Computed values

Mg2N4SiSn (I-42m, no. 121) / DFT-PBEsol / total (electronic + ionic) dielectric constant 10